monoclinic InMnI$_{3}$ [C2/m, No. 12] / PBEsol (remark: not the ground state) / unit-cell parameter a 13.65 Å / lattice parameter b 10.37 Å / c lattice constant 5.336 Å / crystal density 4.840 g/cm3 / mean distance to the closest neighbouring atom 2.779 Å / lattice parameter β (conventional cell) 90.45 °
tetragonal BaIrRhSi$_{2}$ [I-4m2, No. 119], neutral Ir on the Si site, 25-atom supercell, referenced to the pure elements / PET-OMat-S (machine-learned potential) / E$_{f}$ 2.3 eV
(100)-oriented monoclinic ordered In$_{0.5}$Al$_{0.5}$S surface [C2, No. 5], film thickness 5.0 Å / PBEsol / IP 5.6 eV
(110)-oriented tetragonal TiNb$_{2}$As surface [I-4, No. 82], film thickness 14.4 Å / PBEsol / computed bandgap 0.0 eV
(110)-oriented cubic IrGe$_{2}$ surface [Fm-3m, No. 225], film thickness 12.5 Å / PET-OMAD-S (machine-learned potential) / surface energy σ 1.1 J/m2
Hf5RhSb2 [I4/mcm] / GAM (remark: doubtful: it includes the strain energy of another functional's geometry) / formation energy -0.4 eV per atom
(100)-oriented monoclinic Eu$_{2}$CN$_{2}$Cl$_{2}$ surface [C2/m, No. 12], film thickness 4.7 Å / r²SCAN / largest atomic spin magnetic moment 6.791 Bohr magnetons
orthorhombic BaTeS$_{3}$ [Pnma, No. 62], Cs at the Ba position, substitution level 1/8 / HSE06 / computed largest energy gap near the Fermi level 2.702 eV / computed energy gap between occupied and unoccupied states 0.000 eV
orthorhombic ordered Si$_{0.5}$Ge$_{0.25}$Sn$_{0.25}$ [I2$_{1}$2$_{1}$2$_{1}$, No. 24], neutral Ge on the Si site (next to 2 Ge and 2 Si), 32-atom supercell, referenced to the pure elements / r2SCAN-L (remark: doubtful: it includes the strain energy of another functional's geometry) / E$_{f}$ -0.1 eV
orthorhombic K$_{2}$PdF$_{3}$Cl [Amm2, No. 38] / AM05 / computed energy gap between occupied and unoccupied states 1.389 eV
monoclinic Hf$_{2}$NbVN$_{4}$ [Cm, No. 8] / HSE06 / mean atomic volume 11 Å³ per atom
tetragonal ScFe$_{2}$Al$_{4}$ [I4/mmm, No. 139], neutral vacant Sc site, 28-atom supercell, referenced to the pure elements / PBEsol / E$_{f}$ 0.6 eV
Mg2Zn3S5 [Imm2], (100) surface, 3.9 Å film / r²SCAN / surface energy σ 0.5 J/m2
(101)-oriented tetragonal Rb$_{2}$ZrCl$_{4}$Br$_{2}$ surface [I4/m, No. 87], film thickness 17.9 Å / HSE12 / electron affinity 2.9 eV
tetragonal ScTiCu$_{4}$In$_{2}$ [P4/mmm, No. 123] / EV93 / near-Fermi-level density of states (DOS, window half-width ≈ 0.4 eV) 0.635 states/eV per atom
Na3H2I, (100) film, about 9 Å thick (on the ordered crystal's own axes) / PBEsol / IP 4.8 eV